DFT results

A neutral vacant germanium site (site 3 of 3) in SiGe₅ (I4̄m2) (calculated in a cell of 30 atoms) was studied in DFT (PBEsol), where its mean radial displacement of the defect's first coordination shell (positive outward) equals -0.442 angstrom and its greatest distance moved by any host atom equals 0.547 angstrom.
A neutral vacant indium site in BaInBO₃F₂ (P6̄2c) (calculated in a cell of 48 atoms) was studied in DFT (PBEsol), where its mean radial displacement of the defect's first coordination shell (positive outward) equals 0.175 angstrom and its greatest distance moved by any host atom equals 0.274 angstrom.
Within DFT (PBEsol), a neutral B-on-P antisite (site 1 of 2) in AlB2As2P (P3m1) (48-atom cell) is found to have a mean radial displacement of the defect's first coordination shell (positive outward) of -0.174 angstrom and a greatest distance moved by any host atom of 0.195 angstrom.
A neutral vacant thorium site in ThRhAl (P31m) (calculated in a cell of 27 atoms) was studied in DFT (r2SCAN), where its mean radial displacement of the defect's first coordination shell (positive outward) equals -0.016 angstrom and its greatest distance moved by any host atom equals 0.160 angstrom.
A neutral Ba vacancy (site 2 of 2) in LiBa3Ru2O9 (P63/mmc) (30-atom cell) was studied in DFT (PBE) (remark: not the ground state; doubtful), where its mean radial displacement of the defect's first coordination shell (positive outward) equals 0.030 angstrom and its greatest distance moved by any host atom equals 0.278 angstrom.
A neutral vacant sulfur site (6-fold site) in V₃S₄ (trivanadium tetrasulfide) (P6₃/m) (calculated in a cell of 28 atoms) was studied in DFT (r2SCAN), where its mean radial displacement of the defect's first coordination shell (positive outward) equals 0.043 angstrom and its greatest distance moved by any host atom equals 0.080 angstrom.
Within DFT (PBEsol), a neutral Ga vacancy (4-fold site) in GaLuO3 (Cm) (30-atom cell) is found to have a mean radial displacement of the defect's first coordination shell (positive outward) of 0.328 angstrom and a greatest distance moved by any host atom of 0.407 angstrom.
Within DFT (PBEsol), a neutral vacant indium site (next to 3 P and 1 Sb) in In₃P₂Sb (P3m1) (+2% biaxial strain in the (0001) plane (cubic {111}), 24-atom supercell) is found to have a mean radial displacement of the defect's first coordination shell (positive outward) of -0.655 angstrom and a greatest distance moved by any host atom of 2.391 angstrom.
Within DFT (PBE), a neutral tin-on-zinc antisite defect (site 2 of 2) in Zn₂HfSnO₆ (R3) (calculated in a cell of 40 atoms) is found to have a mean radial displacement of the defect's first coordination shell (positive outward) of 0.295 angstrom and a greatest distance moved by any host atom of 0.298 angstrom.
Within DFT (PBEsol), a neutral gallium-on-phosphorus antisite defect (next to 1 Al and 3 Ga) in InGaAlP₃ (P3m1) (calculated in a cell of 24 atoms) is found to have a mean radial displacement of the defect's first coordination shell (positive outward) of 0.088 angstrom and a greatest distance moved by any host atom of 0.130 angstrom.
Within DFT (PBE), a neutral selenium-on-zinc antisite defect (next to 1 Se and 3 Te) in ordered ZnSe₀.₅Te₀.₅ (P3m1) (calculated in a cell of 36 atoms) is found to have a mean radial displacement of the defect's first coordination shell (positive outward) of 0.148 angstrom and a greatest distance moved by any host atom of 0.363 angstrom.
Within DFT (PBEsol), a neutral vacant aluminum site in InGaAlSb₃ (Imm2) (+2% biaxial strain in the (100) plane ({100} in the parent tetragonal cell), 30-atom supercell) is found to have a mean radial displacement of the defect's first coordination shell (positive outward) of -0.342 angstrom and a greatest distance moved by any host atom of 0.361 angstrom.
A neutral molybdenum-on-tellurium antisite defect in ordered MoS₁.₅Te₀.₅ (P3m1) (calculated in a cell of 24 atoms) was studied in rev-vdW-DF2, where its mean radial displacement of the defect's first coordination shell (positive outward) equals -0.057 angstrom and its greatest distance moved by any host atom equals 0.081 angstrom.
Within PBE+D3(BJ), a neutral vacant selenium site (site 3 of 3) in WMo₃Se₃S₃Te₂ (Pm) (calculated in a cell of 24 atoms) is found to have a mean radial displacement of the defect's first coordination shell (positive outward) of -0.033 angstrom and a greatest distance moved by any host atom of 0.046 angstrom.
A neutral vacant antimony site in trigonal magnesium antimonide (calculated in a cell of 45 atoms) was studied in DFT (r2SCAN), where its mean radial displacement of the defect's first coordination shell (positive outward) equals -0.066 angstrom and its greatest distance moved by any host atom equals 0.377 angstrom.
A neutral germanium-on-rhodium antisite defect in MnP-type rhodium germanide (calculated in a cell of 32 atoms) was studied in DFT (r2SCAN), where its mean radial displacement of the defect's first coordination shell (positive outward) equals 0.180 angstrom and its greatest distance moved by any host atom equals 0.306 angstrom.
Within DFT (PBEsol), a neutral vacant nitrogen site (next to 4 In and 2 Sc) in ordered Sc₀.₂₅In₀.₇₅N (Pm3̄m) (calculated in a cell of 32 atoms) is found to have a mean radial displacement of the defect's first coordination shell (positive outward) of 0.025 angstrom and a greatest distance moved by any host atom of 0.153 angstrom.
Within DFT (PBE), a neutral vacant oxygen site (1-fold site) in tetragonal lead titanate (calculated in a cell of 30 atoms) is found to have a mean radial displacement of the defect's first coordination shell (positive outward) of 0.094 angstrom and a greatest distance moved by any host atom of 0.094 angstrom.
Within DFT (PBEsol), a neutral vacant silicon site (next to 6 Si, 2 Ti and 4 W) in WTiSi₂ (Pmm2) (calculated in a cell of 32 atoms) is found to have a mean radial displacement of the defect's first coordination shell (positive outward) of -0.066 angstrom and a greatest distance moved by any host atom of 0.283 angstrom.
A neutral scandium-on-nickel antisite defect in cubic Laves phase ScNi₂ (calculated in a cell of 24 atoms) was studied in DFT (PBEsol), where its mean radial displacement of the defect's first coordination shell (positive outward) equals 0.034 angstrom and its greatest distance moved by any host atom equals 0.131 angstrom.
A neutral Al vacancy in Al2S3 (R-3c) (40-atom cell) was studied in DFT (PBEsol), where its mean radial displacement of the defect's first coordination shell (positive outward) equals 0.043 angstrom and its greatest distance moved by any host atom equals 0.198 angstrom.
A neutral vacant tellurium site (site 1 of 2) in InTe (indium monotelluride) (P6̄m2) (calculated in a cell of 32 atoms) was studied in PBE+D3(BJ), where its mean radial displacement of the defect's first coordination shell (positive outward) equals -0.361 angstrom and its greatest distance moved by any host atom equals 0.367 angstrom.
A neutral Be-on-Si antisite in Be2YNbSi2 (P-3m1) (24-atom cell) was studied in DFT (PBE), where its mean radial displacement of the defect's first coordination shell (positive outward) equals -0.067 angstrom and its greatest distance moved by any host atom equals 0.070 angstrom.
Within rev-vdW-DF2, a neutral vacant tantalum site in TaWTe₄ (P6̄m2) (calculated in a cell of 24 atoms) is found to have a mean radial displacement of the defect's first coordination shell (positive outward) of 0.022 angstrom and a greatest distance moved by any host atom of 0.120 angstrom.
A neutral vacant carbon site in Ge₃C (P3m1) (calculated in a cell of 36 atoms) was studied in DFT-LDA, where its mean radial displacement of the defect's first coordination shell (positive outward) equals -0.246 angstrom and its greatest distance moved by any host atom equals 1.501 angstrom.
A neutral vacant platinum site in K₂PtBr₄ (potassium tetrabromoplatinate(II)) (P4/mmm) ((001) biaxial strain ε = +2.4% (indexed on the ordered crystal's axes), 28 atoms per cell) was studied in DFT (PBE), where its mean radial displacement of the defect's first coordination shell (positive outward) equals 0.434 angstrom and its greatest distance moved by any host atom equals 0.434 angstrom.
A neutral vacant silicon site in ordered Ge₁.₅Si₁.₅N₄ (P6̄) (calculated in a cell of 28 atoms) was studied in DFT (r2SCAN), where its mean radial displacement of the defect's first coordination shell (positive outward) equals 0.132 angstrom and its greatest distance moved by any host atom equals 0.266 angstrom.
A neutral O vacancy in otavite (CdCO3) (R-3c) (30-atom cell) was studied in DFT (PBEsol), where its mean radial displacement of the defect's first coordination shell (positive outward) equals -0.174 angstrom and its greatest distance moved by any host atom equals 0.566 angstrom.
A neutral vacant scandium site (site 1 of 2) in Sc₂Zn₂InGaO₈ (Cm) (calculated in a cell of 28 atoms) was studied in DFT (PBEsol), where its mean radial displacement of the defect's first coordination shell (positive outward) equals 0.159 angstrom and its greatest distance moved by any host atom equals 0.405 angstrom.
Within DFT (PBEsol), a neutral vacant hafnium site in HfZrTiN₃ (P3m1) (calculated in a cell of 24 atoms) is found to have a mean radial displacement of the defect's first coordination shell (positive outward) of 0.088 angstrom and a greatest distance moved by any host atom of 0.115 angstrom.
A neutral S vacancy (3-fold site) in ScCuS2 (P3m1) (36-atom cell) was studied in DFT (PBE), where its mean radial displacement of the defect's first coordination shell (positive outward) equals -0.660 angstrom and its greatest distance moved by any host atom equals 0.689 angstrom.
A neutral vacant nitrogen site in BN (boron nitride) (I4̄m2) (biaxial ε∥ = -2% on (001), 32 atoms/cell) was studied in DFT (PBE), where its mean radial displacement of the defect's first coordination shell (positive outward) equals -0.004 angstrom and its greatest distance moved by any host atom equals 0.117 angstrom.